## (111)-oriented germanium in which every top surface atom carries one H atom, etch step (*Ge)SiBr3 + HBr(g) → *GeH + SiBr4(g) (HBr breaking the last Si-Ge back bond), A_cell = 1.25 nm²
r2SCAN+rVV10 results
change in the cell's outward dipole (after the step, with any gaseous product gone, from the surface before the step): 0.18 e Å

## diamond cubic silicon (Fd3̄m, cubic), interstitial Fe paired with a substitutional Au impurity (Feᵢ–Au_{Si}), charge 0, spin 3/2, about Cs symmetry, nucleus: Si with 4 Si at 2.34 to 2.41 Å and 1 Fe at 2.40 Å, 2.4 Å from the atom with the most spin, mean of 2 alike
r2SCAN on HSE06 geometries results
remark: the isotropic part lacks core polarization
isotropic ²⁹Si hyperfine coupling a: -1.02 MHz
axial ²⁹Si hyperfine coupling b (A∥ = a + 2b): 2.10 MHz

## elementary step SiH₃CH₃* → SiH₂CH₃* + H* on NiSi(111) (Ni/Si termination) precovered with 1.9 ethylcyclopentadienyl (EtCp) per nm², slab cell with a surface area of 1.54 nm²
rev-vdW-DF2 results
remark: not checked against measurements
reaction energy (each species adsorbed separately): -1.21 eV

## one F atom on free-standing monolayer H-phase MoS₂ with the closest cross-face pair of S vacancies
HSE06-D3(BJ) on r2SCAN+rVV10 geometries results
remark: r2SCAN+rVV10 missed the one such barrier measured; bonds of the sheet break open; partly strain, at r2SCAN+rVV10's lattice constant
energy relative to the free atom (at the transition state for passing through): -2.87 eV
energy relative to ½ F2 (at the transition state for passing through): -2.11 eV
energy relative to an adatom on the pristine sheet (at the transition state for passing through): -1.74 eV

## zinc blende gallium arsenide (F4̄3m, cubic), Ga-on-As antisite paired with substitutional B on the Ga site (Ga_{As}–B_{Ga}), charge -1, spin 1/2, about Cs symmetry, nucleus: Ga with 3 As at 2.46 to 2.52 Å and 1 Ga at 2.52 Å, 2.52 Å from the atom with the most spin, mean of 2 alike
DD-PBE0 on HSE06 geometries results
remark: the isotropic part lacks core polarization
isotropic ⁶⁹Ga hyperfine coupling a: 474 MHz
axial ⁶⁹Ga hyperfine coupling b (A∥ = a + 2b): 36.8 MHz

## organosilicate glass (SiCOH) with 25% of the bridging O atoms replaced by CH₂ (Si₃₂C₁₆O₄₈H₃₂ supercell), reaction Si-O + H2S → Si-SH + H-O of one molecule with one Si-O bond, reactant complex, for one Si–O bond (1.63 Å, Si–O–Si angle 138°) chosen for a low-lying TS, with 3 O and 1 C around the attacked Si and 2 Si around the leaving O
r2SCAN+rVV10 results
remark: the glass is a bond-switching model
distance from the attacked Si to the leaving O: 1.64 Å
distance from the attacked Si to the molecule's S: 4.36 Å
distance from the molecule's S to the transferred H: 1.35 Å
distance from the leaving O to the transferred H: 3.38 Å

## 4H-silicon carbide, interstitial Pt (Ptᵢ), 4H polytype, charge -2, atom: Si with 2 C at 1.83 to 1.87 Å, 1 Pt at 2.15 Å and 3 Si at 2.42 to 2.59 Å, 2.1 Å from the defect
r2SCAN ΔSCF results
remark: such values missed their lab check; the frozen core may make Si's shifts 10 to 20% too large
core-level Si 2p binding-energy shift (relative to the same site in the perfect crystal): -2.34 eV
core-level Si 2p binding-energy shift (relative to the mean over Si's sites in the perfect crystal): -2.36 eV
initial-state part of the Si 2p shift (relative to the same site in the perfect crystal): -1.84 eV
final-state (screening) part of the Si 2p shift (relative to the same site in the perfect crystal): -0.50 eV

## hexagonal boron nitride, N vacancy paired with substitutional Al on the B site (V_{N}–Al_{B}), at the measured lattice, charge 0, spin 1/2, about C2 symmetry, nucleus: N with 3 B at 1.43 to 1.46 Å, 1.43 Å from the atom with the most spin, mean of 2 alike
r2SCAN on HSE06 geometries results
remark: in a test radical the isotropic part was over 25% off the all-electron value
isotropic ¹⁴N hyperfine coupling a: 2.16 MHz
axial ¹⁴N hyperfine coupling b (A∥ = a + 2b): 0.88 MHz

## Si vacancy with N in place of C beside it near the interface of SiO2 on the polar faces of 4H-SiC, 3.2 Å deep in 4H-SiC, interface 1, Si-face (0001) 4H-SiC/SiO₂
HSE06 results
remark: one site in one model; this method missed its lab check
transition level above valence band of 4H-SiC (-1/-2): 2.12 eV
transition level above valence band of 4H-SiC (-2/-3): 2.77 eV

## interstitial H in non-crystalline In-W oxide of metal ratio In:W = 14:1, number of atoms: 156, sample index: 1
r2SCAN + transition-state theory results
remark: a learned potential made the glass; not checked against measurements
ratio of the proton's diffusivity to the deuteron's (at 100 °C): 2.8
ratio of the proton's diffusivity to the deuteron's (at 200 °C): 2.1
ratio of the proton's diffusivity to the deuteron's (at 300 °C): 1.8
ratio of the proton's diffusivity to the deuteron's (at 400 °C): 1.7

## unsupported slab model of β-Ga₂O₃(100) built from 6 cation layers of the C2/m crystal, indexing cell 12.2 × 3.0 × 5.8 Å, 2×1 surface supercell, bare faces, 2 Mg-for-Ga and 1 O vacancy per 35 Å² cell, dopants in the surface cation layer
r2SCAN+rVV10 results
remark: not checked against measurements
mean change on doping in the bond vectors of cation layer 1 (counted from the face near the dopants): 0.68 Å
mean change on doping in the bond vectors of cation layer 2 (counted from the face near the dopants): 0.12 Å
mean change on doping in the bond vectors of cation layer 3 (counted from the face near the dopants): 0.02 Å
mean change on doping in the bond vectors of cation layer 4 (counted from the face near the dopants): 0.01 Å
mean change on doping in the bond vectors of cation layer 5 (counted from the face near the dopants): 0.00 Å
mean change on doping in the bond vectors of cation layer 6 (counted from the face near the dopants): 0.00 Å

## nickel (Fm3̄m, cubic), freestanding nanowire (growth direction [100], diameter 0.59 nm), 9 atoms per unit cell, T = 300 K, transport along the wire axis
RPBE on rescaled PBEsol geometries results
remark: not checked against measurements
ballistic conductance: 4.37 G₀
ballistic conductance per cross-sectional area: 1.19 ×10¹⁵ S/m²
ratio to the bulk's ballistic conductance per area: 0.676
ratio to the bulk's conductivity (at the same constant relaxation time): 0.736
share of the ballistic conductance in the majority spin channel: 46 %

## Zn_Si point defect close to the interface of amorphous SiO₂ on amorphous InGaZnO₄, 0.8 Å from interface 2 in a-SiO₂, coordinated by 4 O
TASK results
remark: one site in one model; a metastable level in HSE06; includes a wider rearrangement of the stack; involves a charge at which the stack's own anions bond to each other; not converged with the cell's size; the same calculation in HSE06 missed its lab check
transition level above valence band of amorphous InGaZnO4 (0/-1): 0.46 eV

## reaction SiH3N(CH3)2* → N(CH3)2* + SiH3* on Si-terminated tetragonal MoSi2(112) precovered with 4.0 N(CH3)2 per nm², slab cell with a surface area of 1.24 nm²
RPBE//rev-vdW-DF2 results
remark: the surface itself rearranges; DFT didn't follow the whole path; it binds differently on the clean surface
energy of the transition state less that on the clean surface, both relative to the gas: 3.39 eV

## amorphous Ga-Zn oxide (Ga:Zn = 5:1), O atom (bonded to 3 Ga; 3.30 Å from the defect) at interstitial H (charge +1; as a hydroxyl; nearest metals Ga at 2.5 Å, Ga at 2.6 Å, Ga at 3.1 Å, Ga at 3.4 Å and Ga at 3.5 Å)
r2SCAN results
remark: not checked against measurements; a learned potential made the glass; without the cell's charged background, about 0.2 eV higher per unit of positive charge; with the core hole its sign may differ
initial-state O 1s binding-energy shift (relative to its element's mean in the defect-free film): 0.49 eV
initial-state O 1s binding-energy shift (relative to the same atom without the defect): 0.16 eV

## polar Pca2_1 ZrO₂(001) slab between the (110) faces of two tungsten electrodes shorted together, 8 cation planes thick, bcc W strained to fit the film, abrupt single-domain model, polarization counted from cubic fluorite, with 1/2 O added and 1/2 H added for each outermost cation at its top interface, at the top electrode
TASK on r2SCAN+rVV10 geometries results
remark: the same calculation in r2SCAN+rVV10 missed its lab check; includes any change in the interface's bonding
change in the electron barrier on polarization switching (pointing away from the electrode minus toward it): 0.17 eV

## tantalum diboride (P6/mmm, hexagonal), interstitial Cl (Clᵢ), lowest-energy site, Cl coordinated by 1 B, Cl from HCl with H₂ released
r2SCAN results
remark: not checked against measurements; the real crystal is probably full of vacancies, unlike this ideal one; the small cell strains the interstitial, raising its energy
solution energy (without zero-point energy): 12.17 eV
solution energy (with zero-point energy): 12.21 eV

## Si vacancy with added H near the interface of SiO2 on Si0.75Ge0.25(001) strained to Si, 3.5 Å from interface 1 on the Si₀.₇₅Ge₀.₂₅ side
HSE06 results
remark: one site in one model; a nearby site is lower; a lower state of another sort isn't counted; includes a wider rearrangement of the stack; the defect moves or rebonds away from this site; not checked against measurements
binding energy (positive if bound) relative to a free H atom (charge 0 before and after): 3.59 eV
binding energy (positive if bound) relative to a free H atom (charge -1 before and after): 3.68 eV
binding energy (positive if bound) relative to a free H atom (Fermi level at the VBM of Si0.75Ge0.25): 3.59 eV
binding energy (positive if bound) relative to a free H atom (Fermi level at mid-gap of Si0.75Ge0.25): 3.68 eV

## gallium aluminum phosphide (Ga₃AlP₄) (P4̄3m, cubic), substitutional Ag on the Al site (Ag_{Al}), ordered alloy
HSE06 results
zero phonon line (electron capture at charge -1): 1.37 eV
relaxation energy (electron capture at charge -1): 0.19 eV
mean phonon energy (electron capture at charge -1): 29 meV
lower bound on the Huang Rhys factor (electron capture at charge -1): 6.4
classical barrier to nonradiative capture (electron capture at charge -1): 1.87 eV
emission peak if radiative (electron capture at charge -1): 1.18 eV

## gaseous ZrCp(NMe2), name: (cyclopentadienyl)(dimethylamido)zirconium
G0W0@ωB97X-D3(BJ)//ωB97X-D3(BJ) results
remark: not checked against measurements
binding energy of occupied level 1 (counted from the highest, with levels of like energy grouped): 5.6 eV
binding energy of occupied level 2 (counted from the highest, with levels of like energy grouped): 5.9 eV
binding energy of occupied level 3 (counted from the highest, with levels of like energy grouped): 8.0 eV
binding energy of occupied level 4 (counted from the highest, with levels of like energy grouped): 8.8 eV
binding energy of occupied level 5 (counted from the highest, with levels of like energy grouped): 9.1 eV
binding energy of occupied level 6 (counted from the highest, with levels of like energy grouped): 10.7 eV

## amorphous GaZnO_x (Ga/Zn = 1/2), Zn atom (bonded to 4 O; 3.77 Å from the defect) at an O vacancy holding two H (charge 0; as two H on metals; the missing O was bonded to 4 Zn; nearest metals Zn at 1.6 Å, Zn at 1.8 Å, Zn at 2.3 Å, Zn at 2.6 Å and Zn at 3.4 Å)
r2SCAN results
remark: such values missed their lab check; a learned potential made the glass
quadrupole coupling C_Q of ⁶⁷Zn: -25.0 MHz
field-gradient asymmetry η: 0.71

## α-cristobalite SiO2(101) with 4.9 single silanols per nm², band of the bend of OH bonded to Si (mixed with the Si-O stretch of OH bonded to Si; motion of the slab's own bonds; 2 modes per cell) at the reacting site before the step O-H* + SiMe3(NEt2) → O-SiMe2(NEt2)* + CH4, 1.6 nm² cell
PBEsol results
remark: not checked against measurements; rough, from few k-points
infrared intensity (per cell, summed over both in-plane directions): 230 km/mol

## the aqueous cleavage of the Si-N bond of Si(NH2)F2-N(SiH3)2 (a cluster model of silicon nitride) by H2PO4⁻, 3 further explicit waters, etchant at 1 mol/L, associative path
LC-ωPBE-D3(BJ)/SMD//B3LYP-D4 results
remark: this method missed its lab check
Gibbs energy of the fourth intermediate relative to the separated reactants (adduct, 25 °C): -42.5 kJ/mol
Gibbs energy of the fifth transition state relative to the separated reactants (H transfer, 25 °C): -28.7 kJ/mol
Gibbs energy of the fifth intermediate relative to the separated reactants (adduct, 25 °C): -44.8 kJ/mol
Gibbs energy of the sixth transition state relative to the separated reactants (Si-N breaks, 25 °C): -18.6 kJ/mol
Gibbs energy of the product complex relative to the separated reactants (25 °C): -60.7 kJ/mol

## amorphous GaZnO_x (Ga/Zn = 1/5), Zn atom (bonded to 4 O; 3.41 Å from the defect) at an O vacancy holding one H (charge +1; as H on metal; the missing O was bonded to 1 Ga and 3 Zn; nearest metals Zn at 1.7 Å, Zn at 2.1 Å, Zn at 2.2 Å, Ga at 3.0 Å and Zn at 3.4 Å)
LAK on r2SCAN geometries results
remark: such values missed their lab check; a learned potential made the glass
quadrupole coupling C_Q of ⁶⁷Zn: 19.9 MHz

## HfSiO4 (I41/amd), Al on Si's site next to Ti on Hf's site, charge 0, spin 1/2, about Cs symmetry, nucleus: O with 1 Al at 1.83 Å, 1 Ti at 2.12 Å and 1 Hf at 2.41 Å, with the most spin
HSE06 results
net p spin on the atom (in its PAW sphere): 0.693 electrons

## a shorted capacitor of tetragonal (P4mm) PbTiO3 (001) on SrO-ended SrRuO3(001) and under Pt(001), 17 cation planes thick, ending in TiO2, cubic perovskite SrRuO3 and fcc Pt strained to fit the film, abrupt single-domain model, polarized away from the top interface, reached by spontaneous reversal from the opposite polarity
TASK on r2SCAN+rVV10 geometries results
remark: the same calculation in HSE06 missed its lab check; carriers spilled into the film in r2SCAN+rVV10, so barriers and fields reflect a pinned band edge, not the interface
electron barrier (interface that the polarization points away from): 0.94 eV
electron barrier (interface that the polarization points toward): -0.34 eV
hole barrier (interface that the polarization points away from): 1.56 eV
hole barrier (interface that the polarization points toward): 2.84 eV

## gas-phase formation of TaClI₄ and TiCl₃I from TaI₅ and TiCl₄ via ligand exchange
PW6B95-D3(BJ)//ωB97X-D3(BJ) results
remark: not checked against measurements
transition-state enthalpy at 298 K (relative to the separated reactants, singlet path, step 2 of 2): -31.6 kJ/mol

## wurtzite gallium nitride, N self-interstitial paired with substitutional Sc on the Ga site (Nᵢ–Sc_{Ga}), M_tot = 2 μ_B at q = +1, M_tot = 1 μ_B at q = 0
HISS results
remark: such values missed their lab check
emission width at 0 K (electron capture at charge +1): 0.51 eV
emission width at 0 K (hole capture at charge 0): 0.50 eV

## reactant complex (RC) for the ligand-exchange reaction PtH₃F₃ + BH₃ → PtH₄F₂ + BH₂F in the gas phase, spin triplet
ωB97X-D3(BJ) results
total Hirshfeld charge on the first reactant's atoms: -0.18 e
net spin population on the first reactant's atoms: 1.10

## AlHCl₂* → AlCl₂* + H* on the Al-terminated Ni₂Al₃(101̄1) surface
RPBE//rev-vdW-DF2 results
activation barrier from the adsorbed reactant: 0.34 eV
energy of the transition state relative to the gas-phase reactant: -1.35 eV

## amorphous In-Ga-Zn-O (In:Ga:Zn = 3:1:1), O atom (neighbours In at 2.03 Å (which has 6 O), In at 2.05 Å (6 O), In at 2.10 Å (6 O)), melt-quench model no. 8, without defects, 1 eV smearing, energy calibration from the experimental ZnO peak position
r2SCAN with half a core hole results
remark: such values missed their lab check; a learned potential made the glass
onset of the O K-edge absorption (where the cross-section reaches 0.25 Mb): 531.40 eV
centroid of the O K-edge absorption (over 528 to 548 eV): 538.73 eV
peak energy of the O K-edge absorption (1st of 4 peaks): 533.1 eV
peak energy of the O K-edge absorption (2nd of 4 peaks): 535.2 eV
peak energy of the O K-edge absorption (3rd of 4 peaks): 538.5 eV
peak energy of the O K-edge absorption (4th of 4 peaks): 541.5 eV

## hexagonal lanthana (P3̄m1, trigonal), O vacancy paired with substitutional Zr on the La site (V_{O}–Zr_{La}), ground-state structure at each charge state q
HSE06 results
remark: not checked against measurements
transition level above valence band (+3/+2): 3.99 eV